DFT results

We ran PBEsol+DMFT on neutral antisite germanium on the manganese sublattice in orthorhombic Cu$_{2}$MnGeS$_{4}$ (32-atom host supercell) and found that its largest lasting moment of a d shell in the paramagnet is 4.758 μB and its largest instantaneous moment of a d shell is 4.784 μB.
We ran r2SCAN on BaIr (Pnma) and found that its volume is 30.7 Å³/atom.